First-principles data

Si(111) with a monolayer of H (one on each outermost Si atom), etch step (*Si)GeH2Cl + H(g) → *Si• + GeH3Cl(g) (H• breaking the last Ge-Si back bond, from the Ge side), 1.15 nm² surface cell / HSE06-D3(BJ)//r²SCAN+rVV10 with a ωB97M-V cluster correction (remark: not checked against measurements) / overall reaction energy (isolated reactants to isolated products): -0.66 eV / ΔE (separated reactants → adsorbed products): -0.95 eV / desorption energy E_des of the volatile product: 0.29 eV
the aqueous cleavage of the Si-Si bond of Si(OH)3-Si(SiH3)3 (a cluster model of silicon) by water, 3 further explicit waters, in pure water, associative path / r²SCAN-D4/SMD//B3LYP-D4 (remark: this method missed its lab check; in ωB97M-V/SMD it lies below a neighboring minimum, so is no barrier from that side) / Gibbs energy of activation Δ‡G for TS1 measured from the isolated reactants (formation of the Si-O bond, 25 °C): 58.2 kJ/mol
O vacancy whose neighbors include 2 N in place of 2 O, near the interface of a-SiO2 on a-InGaZnO4, 0.8 Å into the a-InGaZnO4 from interface 1 / HSE06 (remark: one site in one model; involves a charge at which two N have bonded as N2 or its anion) / total spin magnetic moment (q = +5): 1 Bohr magnetons / largest atomic Hirshfeld spin population, on Si, charge state +5: 0.65 Bohr magnetons
distorted cubic TaN(100) without adsorbates, Si atom (in SiH; bonded to H, and to N and 2 Ta of the surface) of reacted SiH3 (split into SiH (on N and Ta) and 2 × H (on Ta)), at a coverage of 0.65/nm² / r²SCAN ΔSCF on r²SCAN+rVV10 geometries (remark: its lab check passed, but had no case like this; the thin slab distorts; the surface is metastable, as it has a lower form; the slab is probably too thin, so it may be 0.4 eV off; other products may be lower) / binding energy of the Si 2p3/2 photoemission line (zero at the Fermi level, calibrated using one measured line): 99.65 eV
bare Mo(110), C atom (bonded to 2 H and 2 C; one of 2 alike) of intact adsorbed (benzene)(1,3-cyclohexadiene)ruthenium, coverage 0.89 per nm² / r²SCAN on r²SCAN+rVV10 geometries (remark: partly dissociated, with a bond stretched by over 18%) / ground-state partial charge on C from Bader analysis: -0.01 e / core-hole-induced increase in the adsorbate's Bader electron count (overestimates CT): 0.71 / range of initial-state C 1s core-level shifts among like atoms (max − min): 0.18 eV
decomposition of chemisorbed or physisorbed SiF2N(CH3)2 to surface-bound SiFN(CH3)2 and F on Si/Ti-terminated Ti5Si3(0001) / rev-vdW-DF2 (remark: this method missed its lab check; the program warned about an electronic state; the barrier may be too low, as DFT didn't follow the whole path) / E_a from the adsorbed reactant: 0.55 eV
Ti2N [P42/mnm, no. 136], Br interstitial, p(Br2) = 1 bar, compound formation neglected / RPBE on rescaled r²SCAN geometries (remark: not checked against measurements) / base-10 logarithm of the solid solubility of bromine at 100 °C in atoms per matrix atom: -62.9 / base-10 logarithm of the solid solubility of bromine at 400 °C in atoms per matrix atom: -36.9 / base-10 logarithm of the solid solubility of bromine at 800 °C in atoms per matrix atom: -24.9
In-Ga-Zn oxide (amorphous, 1:4:1 metal atomic ratio), In atom (with a share of the trapped electrons; neighbours O at 2.15, 2.16, 2.19, 2.39 and 2.43 Å; nearest metal In at 2.84 Å; 3.07 Å from the defect) at interstitial H (charge -1; as a hydroxyl; nearest metals Zn at 2.7 Å, In at 2.7 Å, In at 3.1 Å, Zn at 3.2 Å and Ga at 3.3 Å) / HSE06 on r²SCAN geometries (remark: such values missed their lab check, which had only other elements; a learned potential made the glass; metals trap two of the electrons, and in HSE06 such forms are almost never as stable as charge +1) / C_Q (e²qQ/h) of ¹¹⁵In: 212 MHz / electric field gradient asymmetry parameter: 0.78